First-principles data

Calculations on the (010) face of orthorhombic Ba2TiS3Se [No. 71] (12.2 Å film) with optB88-vdW yield an ionisation energy of 4.20 eV. Calculations on the (010) face of triclinic InGaB2As4 [No. 1] (5.5 Å film) with HISS yield an ionisation energy of 5.69 eV.